First-principles data

| Crystal | Symmetry | System | Functional | Remark | Density of states within about 0.2 eV of the Fermi level [states/eV per atom] |
|---|---|---|---|---|---|
| AuCu2NiSn2 | C2/m | (100) surface, 6.5 Å film | HSE03 | doubtful | 0.496 |